DFT results

Compound	Symmetry	Method	Total magnetic moment per atom [μB per atom]
Ni$_4$Pd$_3$Mn	Immm, no. 71	BEEF-vdW	0.95